Calculated properties

- dialuminum trisulfide in Cc: r²SCAN total (electronic + ionic) dielectric constant 7.2
- GaScLi2Te4 in I-4: r2SCAN+D3(BJ)-ATM total (electronic + ionic) dielectric constant 8.7
- TlYSe2 in P63/mmc: r²SCAN total (electronic + ionic) dielectric constant 21.5
- AgSrSCl in P4/nmm: r²SCAN total (electronic + ionic) dielectric constant 30.5
- cubic perovskite CsMgCl3 in Pm-3m: GGA-PBEsol total (electronic + ionic) dielectric constant 8.4
- Ag2B2STe2Se in C2: GGA-PBEsol (remark: doubtful) total (electronic + ionic) dielectric constant 13.0
- CaCsH2F in P4/mmm: SOGGA total (electronic + ionic) dielectric constant 9.4
- ScCsS2 in R-3m: GGA-PBEsol total (electronic + ionic) dielectric constant 15.4